Within PBE+D3(BJ), a Sb substitutional in Se in #152 (5.56% Sb-doped) is found to have a calculated gap between filled and empty levels of 0.000 eV.
Mg4SnPbO8 in #216 was studied in LDA, where its mean electron effective mass equals 0.23 electron masses.